When YPd₇As₂ [I4/mmm] is calculated with DFT-r2SCAN, the phonon-limited resistivity at 300 K along the best direction in r2SCAN, with any correction for spin-orbit coupling is 24.95 μΩ cm.
We ran DFT-r2SCAN on NbMoGaC [P-3m1] and found that its phonon-limited resistivity at 300 K along the best direction in r2SCAN, with any correction for spin-orbit coupling is 24.13 μΩ cm.
When 211 MAX phase Nb₂AlC is calculated with DFT-r2SCAN, the phonon-limited resistivity at 300 K along the best direction in r2SCAN, with any correction for spin-orbit coupling is 11.89 μΩ cm.
We ran DFT-r2SCAN on Zn₃InO₄ [I-42m] and found that its phonon-limited resistivity at 300 K along the best direction in r2SCAN, with any correction for spin-orbit coupling is 39.07 μΩ cm.
When CaScPd2 [P4/mmm] is calculated with DFT-r2SCAN, the phonon-limited resistivity at 300 K along the best direction in r2SCAN, with any correction for spin-orbit coupling is 8.87 μΩ cm.
When CrB-type ScSi [Cmcm] (spin-orbit: if heavy) is calculated with DFT-r2SCAN, the phonon-limited resistivity at 300 K along the best direction in r2SCAN, with any correction for spin-orbit coupling is 8.71 μΩ cm, the ratio of the highest to the lowest resistivity by direction in r2SCAN, with any correction for spin-orbit coupling is 5.42, the phonon-limited resistivity at 77 K by Ziman's formula in r2SCAN, with any correction for spin-orbit coupling is 1.43 μΩ cm, the rise of the phonon-limited resistivity with temperature at 300 K in r2SCAN, with any correction for spin-orbit coupling is 0.411 % per K, the Drude lifetime of the electrons at 300 K is 17.2 fs and the plasma energy in r2SCAN is 4.01 eV.
We ran DFT-r2SCAN on BaPdGe₂ [Pmmn] and found that its phonon-limited resistivity at 300 K along the best direction in r2SCAN, with any correction for spin-orbit coupling is 19.56 μΩ cm.
When TmMg16Al12 [I-43m] is calculated with DFT-r2SCAN, the phonon-limited resistivity at 300 K along the best direction in r2SCAN, with any correction for spin-orbit coupling is 23.83 μΩ cm.
We ran DFT-r2SCAN on Ti₄SiC₂ [P6₃/mmc] (spin-orbit: if heavy) and found that its phonon-limited resistivity at 300 K along the best direction in r2SCAN, with any correction for spin-orbit coupling is 27.94 μΩ cm, its ratio of the highest to the lowest resistivity by direction in r2SCAN, with any correction for spin-orbit coupling is 3.75, its phonon-limited resistivity at 77 K by Ziman's formula in r2SCAN, with any correction for spin-orbit coupling is 3.64 μΩ cm, its rise of the phonon-limited resistivity with temperature at 300 K in r2SCAN, with any correction for spin-orbit coupling is 0.418 % per K, its Drude lifetime of the electrons at 300 K in r2SCAN, with any correction for spin-orbit coupling is 12.0 fs and its plasma energy in r2SCAN is 3.33 eV.
We ran DFT-r2SCAN on Ti₃GaO [Cmcm] and found that its phonon-limited resistivity at 300 K along the best direction in r2SCAN, with any correction for spin-orbit coupling is 27.02 μΩ cm.
When NbMoB [Cmcm] is calculated with DFT-r2SCAN, the phonon-limited resistivity at 300 K along the best direction in r2SCAN, with any correction for spin-orbit coupling is 14.59 μΩ cm.
We ran DFT-r2SCAN on ε-TiO and found that its phonon-limited resistivity at 300 K along the best direction in r2SCAN, with any correction for spin-orbit coupling is 23.88 μΩ cm.